When the (001) surface plane of CaNbPd6 (P4/mmm, tetragonal) is calculated with r2SCAN meta-GGA, the surface energy is 1.27 J/m². We ran r2SCAN+rVV10 on the (10-11) surface plane of Sc2SbTe (P6_3/mmc, hexagonal) and found that its surface energy is 0.99 J/m².